Calculated properties

Rh [Fm-3m, #225], O in an interstitial position, in the energetically most favorable arrangement on its migration route by r²SCAN (remark: the same calculation in PBEsol missed its lab check) -> defect relaxation volume 11.8 Å³